DFT results

## LaO (space group Fm-3m), (110) surface, 5.4 Å film
PBE+D3 results
vacuum work function: 2.40 eV

## GaAl2P2As (space group Imm2)
PBEsol results
calculated Eg (direct): 1.486 eV

## ilmenite-type MgGeO3 (space group R-3)
PBEsol results
formation energy: -2.27 eV/atom
lab value: MgGeO3 (phase not stated): formation enthalpy = -1208.3 kJ/mol (298 K)

## AlGaP2 (space group P-4m2)
PET-MAD-S 1.6 (machine-learned potential) results
mean atomic volume: 20.4 Å³ per atom

## Ta3Se4S2, 2D form
revPBE results
vacuum work function: 4.68 eV

## (110)-oriented RuRhCo2 surface (space group P4/mmm), 3.7 Å thick film
MACE-MPA-0 (machine-learned potential) results
surface energy per unit area: 2.31 J/m²

## (110)-oriented LiMg2Pt surface (space group Fm-3m), 6.8 Å thick film
WC results
mean density of states in a window of roughly ±0.2 eV centred on EF: 0.446 states/eV per atom

## In3GaSe2S2 (space group P3m1), point defect Cd_{In} (next to 1 In and 3 S), substituted fraction x = 1/12
HSE03 results
calculated largest eigenvalue gap in the neighborhood of the Fermi level: 0.862 eV
calculated occupied-unoccupied gap: 0.000 eV

## Ga4PAsSb2 (space group Cm), (010) surface, 8.3 Å film
HSE06@PBE results
calculated band-gap energy: 1.36 eV

## MgCd3O4 (space group Pm-3m)
r2SCAN results
remark: doubtful: it includes the strain energy of another functional's geometry
E_mix (ref. MgO and CdO, both Fm-3m): 106.3 meV per atom

## Zr3SiO8 (space group Cmmm), point defect Nb_{Zr} (site 2 of 2), substituted fraction x = 1/6
r2SCAN results
ΔE_sub: 2.53 eV

## WTa (space group Ama2)
r2SCAN results
volumetric mass density: 17.53 g/cc
average nearest-neighbor distance: 2.654 Å
lattice constant a: 5.167 Å
b lattice parameter: 7.305 Å
lattice parameter c: 7.324 Å
Ta–neighbour distance averaged over the 12 closest atoms: 2.931 Å

## (101)-oriented TiSb2 surface (space group I4/mcm), 4.3 Å thick film
r2SCAN results
vacuum work function: 4.58 eV

## Ge (space group P63/mmc), Ag substituting for Ge (site 1 of 2), 1 in 36
PBE results
mean density of states in a window of roughly ±0.4 eV centred on EF: 0.459 states/eV per atom

## LiAg2NbS4 (space group P-42m)
PBEsol results
formation energy: -0.70 eV/atom

## CdO (space group F-43m), In substituting for Cd, 1 in 16
PBE results
remark: doubtful
ΔE_sub: -1.38 eV